Computed values

crystal & symmetry & method & remark & result \\
\hline
MnPt2Pd6 & C2/m & DFT-HSE06 & not the ground state; doubtful: it includes the strain energy of another functional's geometry & formation energy -0.30 eV atom⁻¹ \\
ZnCdAs4 & F222 & SOGGA & - & cell volume per atom 22.3 Å³ per atom \\